1. hydrogenated amorphous silicon carbonitride (SiCN:H) with 39% H (modelled as Si36N22C28H54), one NO molecule, at one cell's lowest site, centred 2.24 Å from the nearest atom of the undisturbed glass, closest contact N to H 2.24 Å: r2SCAN+rVV10 (remark: not checked against measurements; the glass is a bond-switching model; the search can miss sites where the gas takes an electron or reacts) incorporation energy E_inc (free-gas reference, negative means bound) -0.30 eV, zero-point vibrational energy (ZPVE) correction to the solution energy 0.03 eV